CuZn2NiS4 (space group #121) by DFT-r2SCAN => volumetric mass density 4.31 g/cm^3, energy above the lowest-energy combination of other phases 65 meV atom⁻¹, energy of cohesion 3.54 eV/atom
strontium tungstate(010) surface (space group #14) by r²SCAN+rVV10 => surface energy per unit area 0.54 J/m²
CNS2F5(010) surface (space group #2) by r²SCAN+rVV10 => surface energy per unit area 0.10 J/m²
hafnium digermanide (space group #63) by DFT-r2SCAN => volumetric mass density 10.08 g/cm^3, energy above the lowest-energy combination of other phases -22 meV atom⁻¹, energy of cohesion 5.21 eV/atom, DOS at EF 0.26 per eV per atom
Ca8Cr7VO32 (space group I222), (120) surface by BEEF-vdW, on RPBE's structures (remark: relaxed again to a volume 9% larger than its try's) => adsorption energy ΔE_H calculated with the BEEF-vdW functional -2.58 eV
In2AlAs3 (space group #31) by G0W0@r²SCAN (with r²SCAN's spin-orbit coupling added) => smallest direct bandgap in single-shot GW (G₀W₀) with spin–orbit effects 1.05 eV, computed minimum direct gap minus fundamental gap from G0W0 with spin-orbit coupling 0.00 eV
CsRb2Br2Cl (space group I4/mmm) by r²SCAN+rVV10 => volumetric mass density 3.40 g/cm^3, energy above the lowest-energy combination of other phases 25 meV atom⁻¹, energy of cohesion 3.20 eV/atom
Sc2CuAu (space group Fm-3m), (111) surface by DFT-r2SCAN => workfunction 3.14 eV
AlF (space group F-43m) by GW (G0W0@r²SCAN) => computed bandgap energy 0.75 eV
Ac3Ni4Rh2B6C3 (space group #139) by DFT-r2SCAN => V/N 12.7 Å^3/atom
Ir2HfIn(110) surface (space group #225) by DFT-PBEsol => surface energy per unit area 1.39 J/m²
SrHfAsN(001) surface (space group #129) by DFT-r2SCAN => surface energy per unit area 0.43 J/m²
Cs2Ba4Ag2Au21 (space group C2/m) by r²SCAN+rVV10 => elastic shear modulus 14 GPa, tensile modulus 38 GPa
MgCd2O3 (space group #36) by DFT-r2SCAN => magnetization M 0.00 μ_B/atom
PdGa2Ir3O12 (space group Cmmm) by DFT-r2SCAN => maximum magnetic moment on an individual atom 0.65 μ_B, saturation magnetisation μ_0M_s 0.06 T, absolute value of the spin polarization at EF 12 %, energy change from FM to the most stable non-FM ordering -34 meV per magnetic atom
Ni2SiAs (space group #14) by DFT-r2SCAN => V/N 13.2 Å^3/atom
BeSi4O9 (space group #2), carriers: electrons by DFT-HSE06 => smallest principal electron effective mass (HSE06) 0.53 m0, HSE06 electron effective mass along the heaviest direction 0.56 m0, assured HSE06 electron DOS effective mass 0.54 m0, electron complexity factor (HSE06) 1, assured HSE06 conduction-band complexity factor 1, minimum vertical separation between the two lowest conduction bands near the CBM (HSE06) 1.6 eV
HfTa2AlB4 (space group P63/mmc) by DFT-r2SCAN => magnetization M 0.00 μ_B/atom
TiPt2Zn (space group #59) by DFT-r2SCAN => volumetric mass density 14.20 g/cm^3, energy above the lowest-energy combination of other phases -56 meV atom⁻¹, energy of cohesion 5.28 eV/atom, DOS at EF 0.35 per eV per atom
CsBiMoO6 (space group Pnma) by r²SCAN+U => computed smallest direct band-gap energy Eg,dir 1.91 eV
Ni3Pd2Ga10 (space group R-3m) by DFT-r2SCAN => formation energy per atom -0.36 eV/atom
lutetium oxysulfide (space group #164) by DFT-r2SCAN => elastic shear modulus 76 GPa, tensile modulus 193 GPa
LiSrAlN2 (space group #14) by DFT-HSE06 => computed smallest direct band-gap energy Eg,dir 3.54 eV
LiAlSi2C3 (space group P63/mmc) by DFT-r2SCAN => formation energy per atom -0.11 eV/atom
KAlTeSe (space group #15), against: water by G0W0@r²SCAN => computed G₀W₀ gap 4.21 eV
MnCu3As2 (space group P4/nmm) by DFT-r2SCAN => formation energy per atom -0.12 eV/atom
TlReO3 (space group Cmcm) by DFT-r2SCAN => magnetization M 0.00 μ_B/atom
DyRe4Al8 (space group #139) by DFT-r2SCAN => formation energy per atom -0.21 eV/atom
ordered Mg0.8Zn0.2O (space group #87) by DD-r²SCANH with spin-orbit coupling => computed bandgap energy 6.99 eV
ZrNb2C2 (space group #166) by DFT-r2SCAN => formation energy per atom -0.75 eV/atom
B2 YPd(111) surface by DFT-r2SCAN => surface energy per unit area 1.23 J/m²
LiB2(11-21) surface (space group #191) by DFT-r2SCAN => workfunction 2.81 eV